| compound | symmetry | case | functional | remark | result | experiment |
|---|---|---|---|---|---|---|
| KBiTi2O6 | Pmm2 | - | GGA-PBEsol | - | mass per unit volume 5.816 g/cm³; average distance from each atom to its closest neighbor 1.996 angstrom; unit cell dimension a 3.832 angstrom; lattice constant b 7.735 angstrom; ⟨d⟩ from the Bi site to its 12 NNs 2.771 angstrom | K0.5Bi0.5TiO3 (alloy, tetragonal, P4mm): density = 5.77 g/cm³ (ceramic, 298 K, X-ray density, powder XRD Rietveld) |
| Be12Ta | I4/mmm | - | GGA-PBE | - | elastic stiffness coefficient c33 260.2 GPa; elastic stiffness coefficient c44 150.9 GPa | - |
| InSe4Ta4Te4 | F-43m | - | DFT-LDA | doubtful | mean density of states in a window of roughly ±0.4 eV centred on EF 0.421 states/eV per atom | - |
| MoReS4 | - | 2D sheet, strained +1.5% along both in-plane axes | r²SCAN+SOC | - | E_vac − EF 4.59 eV | - |
| TaW2 | Fmmm | +2.4% uniaxial strain along [001], other dimensions held | GGA-PBEsol | - | mean density of states in a window of roughly ±0.2 eV centred on EF 0.453 states/eV per atom; average Fermi velocity 7.608 10⁵ m/s; strain energy 12.12 meV/atom; σ (uniaxial, tension positive) 9.783 GPa | - |
| Mo2N4WZr | P2/m | +1.5% uniaxial deformation along [010] | PET-MAD-S 1.6 (machine-learned potential) | - | volume per atom 10.6 Å^3/atom | - |
| AsCu3Mn3Sb2 | P3m1 | - | GGA-PBEsol | - | magnetic moment per atom 1.43 μB per atom | - |
| GeO6Zr2 | I4/mmm | - | GGA-PBEsol | - | mean density of states in a window of roughly ±0.2 eV centred on EF 0.050 states/eV per atom | - |